Computed values

| Crystal | Symmetry | Case | Functional | Remark | Energy of formation [eV] |
|---|---|---|---|---|---|
| Li2PtF6 | P4_2/mnm | neutral interstitial hydrogen (H_i), 36-atom supercell, elemental reference states | r²SCAN+rVV10 | doubtful: it includes the strain energy of another functional's geometry | 0.64 |
| La5As4Bi | I4/mmm | neutral bismuth self-interstitial (Bi_i), 30-atom supercell, elemental reference states | LDA | doubtful: it includes the strain energy of another functional's geometry | 1.98 |
| Au9AgIn2 | P4/mmm | neutral In interstitial, 24-atom cell, from the pure elements | OFR2 | doubtful: it includes the strain energy of another functional's geometry | 2.78 |
| ordered Ba0.25Sr0.75S | P4/mmm | neutral vacancy on the strontium sublattice (VSr) (site 1 of 2), 32-atom supercell, elemental reference states | r²SCAN+rVV10 | - | 8.39 |
| Ba2Pt3ZnSi4 | P-4m2 | neutral silicon self-interstitial (Si_i), 30-atom supercell, elemental reference states | r²SCAN+D3(BJ)-ATM | doubtful | 1.27 |
| Hf3FeCo2 | P-3m1 | neutral hafnium-on-iron antisite (HfFe), 36-atom supercell, elemental reference states | PET-OMat-S (machine-learned potential) | - | 2.59 |
| CsPrS2 | P63/mmc | neutral Cs vacancy, 32-atom cell, from the pure elements | MACE-MPA-0 (machine-learned potential) | - | 2.18 |
| Sc4IrAg3 | R-3m | neutral vacancy on the silver sublattice (VAg) (next to 3 Ag, 3 Ir and 8 Sc), 32-atom supercell, elemental reference states | optB88-vdW | doubtful: it includes the strain energy of another functional's geometry | 1.09 |